| crystal | space group | case | method | remark | result |
|---|---|---|---|---|---|
| Zn3Ge2 | #127 | at 8 GPa | PBE | - | average DOS within approximately ±0.2 eV of the Fermi level 0.357 states/eV per atom |
| Ba2Zr6BCl17 | #87 | at 1 GPa | PBE0@PBE | - | calculated E_gap 2.4 eV |
| FePdSi4 | R-3m | -2.25% biaxial strain in the (0001) plane, other dimensions held | r2SCAN | - | calculated E_gap 0.0 eV |
| AgCo2 | P-3m1 | - | PET-OMat-S (machine-learned potential) | - | bulk modulus 142 GPa |
| KLiNb2O6 | #146 | - | WC | without LO-TO splitting | highest Γ-point phonon frequency 905 cm^-1 |
| Ni7Al2Ga2 | #187 | -3% biaxial strain in the (0001) plane | PBE | - | cell length a 3.889 Å; c lattice constant 10.02 Å; D_calc 7.650 g/cm^3; average nearest-neighbor distance 2.359 Å; smallest first-neighbour distance of nickel 2.245 Å; first-shell Ni bond distance (max.) 2.680 Å |
| WMoRuCo | #47 | - | PET-OMat-S (machine-learned potential) | without LO-TO splitting | highest Γ-point phonon frequency 232 cm^-1 |
| HfNbIr2O8 | #12 | -1% uniaxial strain along [001] | PBEsol | - | average volume per atom 11 A^3/atom |